Computed values

- Si, complex formed by a substitutional Al impurity and C in an interstitial position, charge -1, Cs symmetry, local vibrational mode: the 2nd highest of 3: DFT (r2SCAN) share of the mode's kinetic energy (on the defect's C) 0.70, share of the mode's kinetic energy (on a Si 1.75 Å from the defect's C) 0.20, share of the mode's kinetic energy (on a Si 1.80 Å from the defect's C) 0.07, angle of the motion from a ⟨111⟩ direction (for the defect's C) 27 degrees
- rutile GeO2 [P42/mnm], P atom occupying an O lattice site: DD-RSH-CAM distance from the P atom to its nearest neighbour, Ge (charge -1) 2.12 Å, displacement of the P atom from the lattice site (charge -1) 0.51 Å
- pre-reactive complex for the protonolysis reaction Al(CH3)2Cl + HCl → Al(CH3)Cl2 + CH4 in the gas phase, spin-zero state: r2SCAN-D4//ωB97X-D3(BJ) (remark: not checked against measurements) enthalpy at 298 K relative to the separated reactants -28.8 kJ/mol
- restructured a-Al2O3 with OH groups after adsorption of 5.4 HCl molecules per nm², surface area of 1.11 nm² per cell: r2SCAN+rVV10 (remark: a rebuilt layer, which a real surface needn't reach; one patch of a glass that a learned potential made) mean Bader charge before the modification (lifted surface Al bonded to 3 Cl of the added atoms) 2.57 e, mean Bader charge after the modification (lifted surface Al bonded to 3 Cl of the added atoms) 2.50 e, mean length of the intact back bonds to O before the modification (lifted surface Al bonded to 3 Cl of the added atoms) 1.832 Å, mean length of the intact back bonds to O after the modification (lifted surface Al bonded to 3 Cl of the added atoms) 1.789 Å
- CH3C(O)N* → CH3CO* + N* on Ni(111): harmonic transition-state theory on r2SCAN+rVV10//rev-vdW-DF2 (remark: the same calculation in rev-vdW-DF2 missed its lab check on barriers) log10 of the forward rate constant in s⁻¹ (200 °C) 0.3, log10 of the forward rate constant in s⁻¹ (300 °C) 2.4, log10 of the forward rate constant in s⁻¹ (400 °C) 3.9, log10 of the backward rate constant in s⁻¹ (300 °C, per site at unit coverages) 8.0
- polar o-phase of ZrO2 (space group Pca2_1) doped with Ta at 12.5% of cation sites and charge-balanced by vacancies on 3.12% of cation sites, fully relaxed at zero stress, one Zr27Ta4O64 special quasirandom structure, uniform switching path that exchanges the polar and spacer layers: r2SCAN+rVV10 (remark: this method missed its lab check; real films switch at far lower fields) intrinsic coercive field from the path's steepest slope (forward) 7.6 MV/cm, intrinsic coercive field from the path's steepest slope (backward) 7.5 MV/cm
- 3C-SiC [F-43m], Hf atom occupying a C lattice site: DD-RSH-CAM distance from the Hf atom to its nearest neighbour, C (charge +1) 2.26 Å, displacement of the Hf atom from the lattice site (charge +1) 1.16 Å, distance from the Hf atom to its nearest neighbour, Si (charge 0) 2.34 Å, displacement of the Hf atom from the lattice site (charge 0) 1.04 Å
- non-crystalline In–Ga–Zn oxide with [In]:[Ga]:[Zn] = 4:2:3, O atom (bonded to 2 In and 1 Ga; to 2 In, 1 Ga and 1 Zn without the defect; 3.98 Å from the defect) at interstitial H (charge +1; as a hydroxyl; nearest metals Zn at 2.5 Å, In at 2.6 Å, In at 2.9 Å, In at 3.1 Å and Ga at 3.2 Å): DFT (r2SCAN) (remark: such values missed their lab check; a learned potential made the glass) quadrupole coupling C_Q of ¹⁷O 4.94 MHz, field-gradient asymmetry η 0.89
- Si interstitial in a-Cu50Ta50, initial guess: largest voids, structure relaxed, mean across sites: DFT (r2SCAN) (remark: a learned potential made the glass) Bader charge of Si (at rest) -0.40 e, Bader volume of Si (at rest) 14.3 Å³, magnetic moment of Si (at rest) 0.0 μB, distance from Si to its nearest atom (at rest) 2.25 Å
- W (110), bare, H2 adsorbed on a full inhibitor layer of methanesulfonic acid (bound by MeSO3H → CH3SO3* + ½ H2; 6.1 per nm²), 1.48 nm² periodic slab, gas held at 10 Pa: transition-state theory on r2SCAN+rVV10 (remark: this method missed its lab check on layers' densities and losses) log10 of the equilibrium fractional coverage by the intact molecule, ignoring reactions (250 °C) -7.7
- one Ga atom on free-standing monolayer 1H-MoS2 with one S vacancy in the upper face: HSE06+rVV10 on r2SCAN+rVV10 geometries (remark: not checked against measurements) barrier to pass through the sheet from where it lands (from above) 4.91 eV, barrier to pass through the sheet from where it lands (from below) 4.54 eV
- amorphous organosilica (SiCOH) with a quarter of its siloxane linkages replaced by Si-CH2-Si (represented by Si32C16O48H32), one Xe atom, migration bottleneck in a single cell, within a ring of 11 Si, 3 C and 8 O, nearest atom of the unperturbed glass 1.23 Å from the center, Xe–H the shortest contact at 2.44 Å: transition-state theory on r2SCAN+rVV10 (remark: not checked against measurements; the glass is a bond-switching model; may hold only below about 10^4 Pa; uncertain by an order of magnitude or more; a real film may be far more permeable) log10 of the permeability in mol/(m s Pa) (that cell's, dilute gas, 25 °C) -55.1
- substitutional nitrogen impurity (N_O) in low-density (5.24 g cm⁻³) amorphous InGaZnO4: DD-PBE0 (remark: a learned potential made the glass; not checked against measurements, and a related check on crystals missed; a single hole may be bound too weakly) standard deviation over sites of the transition level (+1/0) 0.40 eV, standard deviation over sites of the transition level (0/-1) 0.37 eV, standard deviation over sites of the transition level above valence band (+1/0) 0.39 eV, standard deviation over sites of the transition level above valence band (0/-1) 0.38 eV
- amorphous indium zinc oxide with an atomic In:Zn ratio of 2:1, In atom (neighbours O at 2.14, 2.14, 2.19, 2.19, 2.20 and 2.31 Å; nearest metal Zn at 3.03 Å; 4.34 Å from the defect) at an O vacancy (charge +1; the missing O was bonded to 3 In; nearest metals In at 1.8 Å, In at 2.3 Å, In at 3.4 Å, In at 3.6 Å and In at 3.7 Å): DFT (r2SCAN) (remark: a learned potential made the glass; it may ionize in a larger cell; this form is never the stable one in HSE06) net s spin on the atom (in its PAW sphere) 0.003 electrons, net p spin on the atom (in its PAW sphere) 0.002 electrons, net d spin on the atom (in its PAW sphere) 0.001 electrons
- the gas-phase reaction BiH2(NEtMe) → BiH2 + NEtMe: PBE0-D3(BJ) (remark: not checked against measurements) bond dissociation enthalpy at 298 K 154.8 kJ/mol, reaction entropy at 298 K and 1 bar 175 J/(mol K)
- Zn-doped GaN in the planar-constrained layered hexagonal phase (6.25% cation substitution, compensating vacancies at 2.08% of N sites), zero stress, one Ga45Zn3N47 special quasirandom structure (SQS): r2SCAN+rVV10 effective coordination number of Ga 3.6, mean bond length of Ga 1.946 Å, effective coordination number of Zn 3.5, mean bond length of Zn 1.996 Å, effective coordination number of N 3.7, mean bond length of N 1.947 Å
- reaction NbF5(g) + 13/4 Si3H8(g) → NbSi2(s) + 5/4 SiF4(g) + 13/2 SiH4(g): CCSD(T) with measured sublimation enthalpies and rev-vdW-DF2's formation energy of the solid reaction enthalpy at 298 K -6.23 eV
- Sc-doped wurtzite AlN with Sc on 33.3% of cation sites, single-domain (0001) epitaxial film, 0% biaxial strain, alloy modeled by one Al32Sc16N48 SQS: r2SCAN+rVV10 clamped-ion piezoelectric constant e33 -0.51 C/m², internal-strain part of the piezoelectric constant e33 3.03 C/m², clamped-ion elastic constant C33 363 GPa
- Ge(100) (2×1) reconstructed surface with every dimer atom capped by one H, reaction Ge-H* + SnCl4 → Ge-Cl* + SnHCl3, A = 1.28 nm² per cell: r2SCAN+rVV10 Ge-Cl distance at the transition state (a bond that the reaction forms) 2.74 Å, Sn-H distance at the transition state (a bond that the reaction forms) 1.82 Å, Ge-H distance at the transition state (a bond that the reaction breaks) 1.87 Å, Sn-Cl distance at the transition state (a bond that the reaction breaks) 2.59 Å, lower bound on the transition state's imaginary frequency 106 cm-1, zero-point correction to the transition-state energy (relative to the separated reactants) -0.02 eV
- the third transition state in the aqueous cleavage of the Si-O bond of Si(OH)F2-OSiH3 (a cluster model of SiO2) by water (helped by NH4⁺), 3 further explicit waters, etchant at 1 mol/L, associative path; at this point: H transfer: B3LYP-D4/C-PCM Si-O distance (bond to the leaving group) 1.872 Å, magnitude of the imaginary frequency 395 cm-1
- Σ5 (001) twist bicrystal of bcc Mo with N at the interface, interstitial, 2.01 solute atoms/nm²: LAK + Landauer transport (remark: the same calculation in r2SCAN missed its lab check on pure metals' clean boundaries; may not be converged) specific resistance added to the clean boundary's 0.26 fΩ m², specific resistance 1.45 fΩ m², mean electron reflection probability 63.4 %, Landauer conductance per area 0.4378 ×10¹⁵ S/m²
- A15 Zr3Au [Pm-3n], r2SCAN structure: LAK + Boltzmann transport with a constant mean free path (remark: not checked against measurements) transverse orbital magnetoresistance Δρ/ρ (averaged over three axes, with field times mean free path at 100 T nm) 1.8 %, transverse orbital magnetoresistance Δρ/ρ (averaged over three axes, with field times mean free path at 1000 T nm) 49 %, longitudinal orbital magnetoresistance Δρ/ρ (averaged over three axes, with field times mean free path at 100 T nm) 0.73 %, longitudinal orbital magnetoresistance Δρ/ρ (averaged over three axes, with field times mean free path at 1000 T nm) 9.9 %
- O vacancy in a stack of orthorhombic Hf0.5Zr0.5O2 between W(001) electrodes with 6.0 more O per nm², site bound to 1 Hf and 2 Zr in the o-Hf0.5Zr0.5O2 layer, 6.5 Å away from the electrode's terminating plane at interface 2, defect density 7.5 × 10¹³ cm⁻²: LAK (remark: one site in one model; includes a wider rearrangement of the stack; far spins add noise; not checked against measurements) formation energy at the electrode's Fermi level (against O2 molecules) 5.21 eV, scavenging energy to move this site's O into the electrode (negative if favourable) (between the electrode's inner atoms) 5.52 eV, energy to move this site's O to the nearer interface (negative if favourable) 2.32 eV
- gas-phase reaction SiMe3(OEt) → SiMe3(OH) + C2H4: ωB97M-V//PBE0-D3(BJ) (remark: not checked against measurements) reaction enthalpy at 298 K 57.3 kJ/mol, Gibbs energy of reaction at 298 K and 1 bar 10 kJ/mol, Gibbs energy of reaction at 500 K and 1 bar -24 kJ/mol, Gibbs energy of reaction at 700 K and 1 bar -59 kJ/mol
- clean Ge0.875Sn0.125(001)-2×1, strained to the lattice of Ge (−1.9%), reaction AsH3(g) → AsH2* + H* (dissociative adsorption) at the two atoms of one dimer (bare Ge and bare Ge), 2.56 nm² cell: r2SCAN+rVV10 (remark: one random arrangement of the alloy) length of the new As-Ge bond in the product 2.44 Å, length of the new H-Ge bond in the product 1.54 Å
- β-Si3N4 [P63/m], Si-on-N antisite defect, N site type: 3 × Si at mean 1.74 Å, spin polarization 1 μB at q = 0 and 0 μB at q = -1, metastable minimum used for q = 0: HISS (remark: one charge is never the lowest (negative U)) mass-weighted displacement ΔQ between the charge states (0/-1) 3.45 amu^½ Å, largest displacement of an atom between the charge states (0/-1) 0.55 Å
- amorphous Y2O3 on an amorphous SiO2 substrate, Y atom (bonded to 8 O at 2.11 to 2.94 Å; 0.5 Å into the amorphous Y2O3 from the interface) in a stack: HSE06 ΔSCF (remark: atoms' shifts narrowly missed their lab check; one small model of the interface) core-level Y 3d binding-energy shift (relative to the mean line inside the amorphous Y2O3) 0.72 eV
- gas-phase oxidative addition Ru(C2H5)Cp(CO) + Si2H6 → Ru(C2H5)(SiH3)2Cp(CO): transition-state theory with Eckart tunneling on ωB97M-V//ωB97X-D3(BJ) (remark: this method missed its lab check on rates; may be far slower at low pressure) log10 of the rate constant in cm³ molecule⁻¹ s⁻¹ (100 °C, high-pressure limit) -21.5, log10 of the rate constant in cm³ molecule⁻¹ s⁻¹ (200 °C, high-pressure limit) -20.1, log10 of the rate constant in cm³ molecule⁻¹ s⁻¹ (300 °C, high-pressure limit) -19.1, log10 of the rate constant in cm³ molecule⁻¹ s⁻¹ (400 °C, high-pressure limit) -18.4
- Li2PdAl [F-43m], (110) single crystal, transport along [1-10], fully diffuse surface scattering (p = 0): r2SCAN + a Boltzmann size-effect model (remark: not checked against measurements; its bulk resistivity comes from a calculation that missed its lab check) square-wire resistivity at 295 K (5 nm wide) 23.8 μΩ cm, square-wire resistivity at 295 K (10 nm wide) 15.4 μΩ cm, square-wire resistivity at 295 K (20 nm wide) 11.2 μΩ cm
- the gas-phase dissociation ScH(OMe)2⁻ → ScH(OMe)⁻ + OCH3: ωB97M-V//ωB97X-D3(BJ) (remark: not checked against measurements) dissociation energy at 0 K 4.68 eV
- C [Fd-3m], F on C's site, charge +1, no free-carrier scattering, 1e20 defects/cm³, 300 K, relaxation-time approximation: PBEsol (partly with r2SCAN force constants) + T-matrix and Boltzmann transport (remark: the same calculation in r2SCAN missed its lab check on dopants that give free carriers; from a small supercell, whose images affect the defect strongly) phonon frequency (below which 50% of the heat is carried) 5.8 THz, phonon mean free path (below which 50% of the heat is carried) 510 nm
- amorphous Hf2Si2O5N2, reaction Hf-N + H2O → Hf-OH + H-N of one molecule with one Hf-N bond, at the bond with the lowest transition state found: PBE0-D3(BJ) on r2SCAN+rVV10 geometries (remark: barely checked against measurements; a learned potential made the glass; probably about 0.2 eV too low, to judge by coupled cluster on molecules; the search is unsure in glasses with a metal; the attacked bond doesn't fully break; includes the molecule's move from another atom, where it may react more easily) activation barrier (from the molecule's lowest state beside the bond) 0.19 eV